Simulation summary

Within SevenNet-0+D3(BJ) (machine-learned potential), MgZn6O7 [R3m, No. 160] (biaxial ε∥ = +3%, (0001) plane) is found to have a V/N of 12.5 Å³ per atom.

Bi [P4/nmm, No. 129] was studied in DFT-PBE, where its mean density of states in a window of roughly ±0.4 eV centred on EF equals 0.564 states/eV per atom.

Ba3Mg2Hf3As10 [Amm2, No. 38] (at the lattice parameters of Ba3Mg2Hf3Sb10) was studied in r2SCAN+rVV10, where its calculated band gap equals 0.00 eV.

Within PET-OMat-S (machine-learned potential), CdCu4O5 [Cm] is found to have a lowest ω_opt(Γ) (< 0 if imaginary) of 59.89 cm⁻¹.

2H-WSe2 [P6_3/mmc, No. 194] (biaxial ε∥ = -1%, (0001) plane) was studied in GLLB-SC, where its conduction-band effective mass equals 0.43 m_0.

Within PBE+D3, Al2SeS [P-6m2, No. 187] is found to have a conduction-band effective mass of 0.77 m_0.

Sc5FeN6 [P-3m1] was studied in DFT-PBEsol, where its ρ equals 4.856 g/cm³, its nearest-neighbor distance averaged over all atoms equals 2.170 Å, its lattice parameter a equals 3.117 Å, its cell parameter along the c axis equals 14.82 Å and its average of the 6 shortest interatomic distances from the Fe site equals 2.042 Å.

Within PBE+U, Eu2Rh5Si4 [Fmmm, No. 69] is found to have a V/N of 17.9 Å³ per atom.

ScInN2 [P-3m1] was studied in DFT-r2SCAN, where its V/N equals 12.1 Å³ per atom.

Within PBE+U, RbK2Co2O4 [F222] is found to have a V/N of 16.6 Å³ per atom.

Within DFT-PBEsol, Sc4InN5 [Immm, No. 71] (+1.2% uniaxial deformation along [001]) is found to have a hole effective mass (harmonic mean over directions) of 0.462 m_0, a strain energy per atom of 1.680 meV atom⁻¹ and a σ_uniaxial (tensile > 0) of 4.062 GPa.

Within DFT-PBE, FeIrMn2 [Fm-3m, No. 225] (uniaxial [001] strain of +1%, laterally clamped) is found to have a nearest-neighbor distance averaged over all atoms of 2.556 Å, a shortest center-to-vertex distance in the Mn coordination polyhedron of 2.556 Å and a maximum first-shell Mn–neighbour separation r_max of 2.556 Å.

PbAl2ZrO6 [R32] was studied in TPSS, where its hole effective mass (harmonic mean over directions) equals 1.206 m_0.

Within DFT-r2SCAN, NbMoPt6 [P-6m2, No. 187] (-2% uniaxial deformation along [0001]) is found to have a V/N of 15.4 Å³ per atom.

RhNi5Al6 [P4/mmm, No. 123] was studied in MACE-MPA-0 (machine-learned potential), where its shear modulus (VRH average) equals 77.08 GPa, its isotropic Young's modulus in the Voigt–Reuss–Hill (VRH) scheme equals 201.7 GPa, its C11 equals 232.6 GPa, its C12 equals 148.5 GPa, its C13 equals 145.8 GPa and its C33 equals 235.8 GPa.

RhAgSi2 [Pmn2_1, No. 31] (under 6 GPa) was studied in DFT-r2SCAN, where its mean density of states in a window of roughly ±0.2 eV centred on EF equals 0.299 states/eV per atom.